At the r²SCAN+rVV10 with HSE06 band edges level, the Ti(10$\bar{1}$0)/hexagonal GaN(10$\bar{1}$0) interface (remark: this method failed a lab check: a barrier's change between two metals on one substrate) shows an n-type Schottky barrier of 0.856 eV and a p-type Schottky barrier of 2.34 eV. When Ti on GaN is measured, the Schottky barrier for electrons is 0.59 eV (film, capacitance-voltage) and the Schottky barrier for holes is 2.3 eV (p-type, chemically cleaned, air-exposed, SXPS). At the r²SCAN+rVV10 with HSE06 band edges level, Fd-3m YPt2(110) on F-43m GaSb(110) (remark: this method failed a lab check: a barrier's change between two metals on one substrate) shows an n-type Schottky barrier of 0.600 eV and a p-type Schottky barrier of 0.0148 eV. According to r²SCAN+rVV10 with HSE06 band edges, Ir(001) on InTaO$_{4}$(010) has an n-type Schottky barrier of 2.00 eV. According to r²SCAN+rVV10 with HSE06 band edges, the TaNi$_{3}$(001)/K$_{2}$Te(111) interface (remark: this method failed a lab check: a barrier's change between two metals on one substrate) has an n-type Schottky barrier of 0.440 eV and a p-type Schottky barrier of 2.34 eV. According to r²SCAN+rVV10 with HSE06 band edges, monolayer PtSe2 on Pt(111) (remark: this method failed a lab check: a barrier's change between two contacts, against spectra) has an n-type Schottky barrier of 1.18 eV and a p-type Schottky barrier of 0.563 eV. According to r²SCAN+rVV10 with HSE06 band edges, the HfTe$_{3}$(001)/BiOCl(001) interface (remark: this method failed a lab check: a barrier's change between two metals on one substrate) has an n-type Schottky barrier of 0.201 eV and a p-type Schottky barrier of 3.16 eV. At the r²SCAN with HSE06 band edges level, ZnS(001) with a TiC overlayer (remark: this method failed a lab check: a barrier's change between two contacts on one III–V crystal; this method failed a lab check: a barrier's change between two nitrides or other such compounds on Si or Ge) shows an n-type Schottky barrier of 0.597 eV and a p-type Schottky barrier of 2.76 eV. At the r²SCAN+rVV10 with HSE06 band edges level, the NiB(111)/hexagonal GaN(10$\bar{1}$0) interface (remark: this method failed a lab check: a barrier's change between two metals on one substrate) shows an n-type Schottky barrier of 1.25 eV and a p-type Schottky barrier of 1.95 eV. At the r²SCAN+rVV10 with HSE06 band edges level, Al(111) on Al2O3(11−20) (corundum structure) shows an n-type Schottky barrier of 2.72 eV. Measurements on Al on Al2O3 find a Schottky barrier for electrons of 1.92 eV (film, interface of oxide with deposited Al counterelectrode, internal photoemission). According to r²SCAN+rVV10 with HSE06 band edges, the NiGe(011)/hexagonal CdS(10$\bar{1}$0) interface (remark: this method failed a lab check: a barrier's change between two metals on one substrate) has an n-type Schottky barrier of 0.386 eV and a p-type Schottky barrier of 1.80 eV. At the r²SCAN+rVV10 with HSE06 band edges level, the Co$_{2}$Si(101)/cubic CuI(111)A interface, lattice match 2 (remark: this method failed a lab check: a barrier's change between two metals on one substrate) shows an n-type Schottky barrier of 1.44 eV and a p-type Schottky barrier of 1.11 eV. According to r²SCAN+rVV10 with HSE06 band edges, the ZrB$_{12}$(100)/MgSiN$_{2}$(010) interface, lattice match 2 (remark: this method failed a lab check: a barrier's change between two metals on one substrate) has an n-type Schottky barrier of 2.49 eV and a p-type Schottky barrier of 3.10 eV. According to r²SCAN+rVV10 with HSE06 band edges, the Pd$_{2}$B(010)/SnO$_{2}$(100) interface (remark: this method failed a lab check: a barrier's change between two metals on one substrate) has an n-type Schottky barrier of -0.0548 eV and a p-type Schottky barrier of 2.91 eV. At the r²SCAN+rVV10 with HSE06 band edges level, the GeS monolayer/RuO$_{2}$(110) interface (remark: the sheet didn't stay whole; this method failed a lab check: a barrier's change between two contacts, against spectra) shows an n-type Schottky barrier of 1.54 eV and a p-type Schottky barrier of 0.858 eV. According to r²SCAN with HSE06 band edges, ZnS(001) with a TiN overlayer (remark: this method failed a lab check: a barrier's change between two contacts on one III–V crystal; this method failed a lab check: a barrier's change between two nitrides or other such compounds on Si or Ge) has an n-type Schottky barrier of 1.32 eV and a p-type Schottky barrier of 2.04 eV. At the r²SCAN+rVV10 with HSE06 band edges level, the WN(10$\bar{1}$0)/Li$_{3}$Sb(100) interface (remark: this method failed a lab check: a barrier's change between two metals on one substrate) shows an n-type Schottky barrier of 1.04 eV and a p-type Schottky barrier of -0.00838 eV.